Formula, Space group, System, Method, Result
trirutile Fe2TeO6, -, Te 3d5/2 core level, HSE, binding energy relative to the valence band maximum 570.83 eV
Sb4Se3S3, P21/m, "S 2p core level, reference: 2H-TaS2, in space group 194", r²SCAN, binding energy relative to the valence band maximum 160.78 eV; shift in binding energy -0.03 eV; initial-state BE shift 0.00 eV; final-state relaxation component of ΔBE -0.03 eV